When In replacing Zn (next to 4 Te) in Cd₂Zn₂STe₃ [#6] (sublattice concentration 1/8) is calculated with SevenNet-l3i5 (machine-learned potential), the substitutional energy is 0.14 eV.